formula; space group; theory; result
Ca₁₅Ti₁₅Ru₂O₄₈; P1; r2SCAN; V/N 11.2 Å³ per atom
Zr₄MoRuC₂N₂; Pmma; r2SCAN; "shear modulus G 155 GPa; Young modulus 384 GPa"